| crystal | symmetry | system | theory | density of states within about 0.2 eV of the Fermi energy [states/eV per atom] | E_strain [meV atom⁻¹] | shear stress [GPa] |
|---|---|---|---|---|---|---|
| Sr2IrPtSi2 | P-4m2 | +3.6% shear strain between [100] and [001] | r2SCAN | 0.297 | 2.183 | 0.791 |